First-principles data

With rev-vdW-DF2 with spin-orbit coupling, we obtain for a 5-layer stack of WSe2 in AbA CaC AcA CbC BcB stacking (sites lettered from the bottom, anions in capitals) (remark: not checked against measurements) a valence band maximum relative to the vacuum above (at Γ) of -5.065 eV, a share of the valence band maximum on layer 1 from the bottom of 4 %, a share of the valence band maximum on layer 2 from the bottom of 16 %, a share of the valence band maximum on layer 3 from the bottom of 32 %, a share of the valence band maximum on layer 4 from the bottom of 38 % and a share of the valence band maximum on layer 5 from the bottom of 10 %.
With LDA, we obtain for a 4-layer stack of BN in Ab Ba Ac Ca stacking (stacking written from the bottom layer up, anion sites capitalized) (remark: not checked against measurements) a valence band maximum relative to the vacuum above of -5.984 eV and a conduction band minimum relative to the vacuum above of -1.952 eV.